P substituting for S (site 2 of 5) in Nb2W2S5Se3 [Pm] (1 in 10) was studied in rev-vdW-DF2, where its N(E) within ~0.4 eV of E_F equals 0.513 states/eV per atom.

Within DFT-PBEsol, W_Pt (site 1 of 2) in D0c AlPt3 (4.17% W) is found to have a N(E) within ~0.4 eV of E_F of 0.537 states/eV per atom.

Within MS-B86bl, Pb_Ta in V2TaTiGe2 [P4mm, #99] (1 in 4) is found to have a N(E) within ~0.4 eV of E_F of 0.607 states/eV per atom.

Within DFT-PBEsol, neutral v_In (site 1 of 2) in AlIn2BSb4 [P1, #1] (32-atom cell) is found to have a N(E) within ~0.4 eV of E_F of 0.253 states/eV per atom.

Neutral v_Sn (site 2 of 4) in Sn5In3 [Pmmm, #47] (32-atom cell) was studied in DFT-PBEsol, where its N(E) within ~0.4 eV of E_F equals 0.524 states/eV per atom.

Within DFT-HSE06, Y_La in Pd7La [Fm-3m, #225] (1 in 4) is found to have a N(E) within ~0.4 eV of E_F of 0.697 states/eV per atom.

Neutral P_Bi in Y3PBi2 [P-3m1, #164] (24-atom cell) was studied in vdW-DF-cx, where its N(E) within ~0.4 eV of E_F equals 0.228 states/eV per atom.

Ag_Ir in IrY2Si2 [C2/m, #12] (1 in 6) was studied in DFT-r2SCAN, where its N(E) within ~0.4 eV of E_F equals 0.559 states/eV per atom.

Within HSEsol, neutral Ta_V (site 2 of 2) in V3WTa2C6 [C2/m, #12] (24-atom cell) is found to have a N(E) within ~0.4 eV of E_F of 0.309 states/eV per atom.

Within HISS, neutral v_Ga in GaCu2RuSc4 [R-3m, #166] (32-atom cell) is found to have a N(E) within ~0.4 eV of E_F of 0.463 states/eV per atom.

WTa2HfC4 [R3m, #160] was studied in DFT-HSE06, where its N(E) within ~0.4 eV of E_F equals 0.243 states/eV per atom.

TaHf4VC6 [P1, #1] was studied in HISS, where its N(E) within ~0.4 eV of E_F equals 0.217 states/eV per atom.

Zr_Sc (14-fold site) in Ru4VSc3 [P4/mmm, #123] (1 in 12) was studied in mBEEF (remark: doubtful), where its N(E) within ~0.4 eV of E_F equals 0.478 states/eV per atom.

Within r2SCAN-L, a neutral Sr vacancy in SrLaRh2N2 [P-4m2] (24-atom cell) (remark: doubtful) is found to have a N(E) within ~0.4 eV of E_F of 0.405 states/eV per atom.

A neutral Nb-on-W antisite (site 2 of 2) in NbW2MoSe8 [Cm] (24-atom cell) was studied in r2SCAN+D3(BJ), where its N(E) within ~0.4 eV of E_F equals 0.419 states/eV per atom.

Pt9RuMg2 [P4/mmm, #123] was studied in HSE12, where its N(E) within ~0.4 eV of E_F equals 0.517 states/eV per atom.

Within rSCAN, MoCrSr4O8 [Cmmm, #65] is found to have a N(E) within ~0.4 eV of E_F of 0.197 states/eV per atom, a near-E_F spin polarization of 47.59 % and a highest spin magnetic moment among all atomic sites of 2.634 μB.

A neutral O interstitial in SbP [P-1] (36-atom cell) was studied in rVV10, where its N(E) within ~0.4 eV of E_F equals 0.172 states/eV per atom.

A neutral Pt-on-Sc antisite in ScPt3Al2 [P63/mmc] (48-atom cell) was studied in DFT-r2SCAN, where its N(E) within ~0.4 eV of E_F equals 0.290 states/eV per atom.

Within DFT-r2SCAN, neutral v_S (next to 2 Sn and 1 W) in a sheet of SnW2TaS8 (36-atom cell) is found to have a N(E) within ~0.4 eV of E_F of 0.194 states/eV per atom.

H_O (6-fold site) in Cu2SrO3 [Pmmn, #59] (1 in 24) was studied in DFT-HSE06, where its N(E) within ~0.4 eV of E_F equals 0.251 states/eV per atom.

TaSn2TiS8 [P2/m, #10] was studied in rVV10, where its N(E) within ~0.4 eV of E_F equals 0.286 states/eV per atom, its Hill shear modulus equals 21.28 GPa, its Hill-averaged Young's modulus equals 53.68 GPa and its Poisson's ratio (Voigt–Reuss–Hill average) equals 0.262.

Within HSE06+D3(BJ), neutral Va_S (site 1 of 4) in VW3S4Se4 [P3m1, #156] (36-atom cell) is found to have a N(E) within ~0.4 eV of E_F of 0.043 states/eV per atom, a near-E_F spin polarization of 21.67 %, a total magnetization of the cell of 3.04 μB and a highest spin magnetic moment among all atomic sites of 1.132 μB.

Ta_In in rock-salt InP [Fm-3m, #225] (1 in 16) was studied in DFT-PBEsol, where its N(E) within ~0.4 eV of E_F equals 0.419 states/eV per atom.